First-principles data

| Formula | Case | Functional | Remark | Arrhenius activation energy of the reaction from the adsorbed state (250 °C) [eV] | Log10 of the rate constant of the reaction from the adsorbed state in s⁻¹ (250 °C) | Log10 of the reverse rate constant in s⁻¹ (250 °C) | Log10 of the forward rate per site in s⁻¹, ignoring the reverse reaction (250 °C) |
|---|---|---|---|---|---|---|---|
| dried amorphous SiO2, with strained, exposed Si and 1.4 free OH per nm² | reaction PH3 → PH2* + H* (with the H going to the surface's O, opening one of the surface's Si-O bonds), 1.45 nm² cell, gas at 10 Pa | transition-state theory on optB88-vdW//r2SCAN+rVV10 | r2SCAN+rVV10 missed its lab check on sticking probabilities; one patch of a glass that a learned potential made; the slab has a lower form | 0.89 | 3.7 | -0.7 | -2.0 |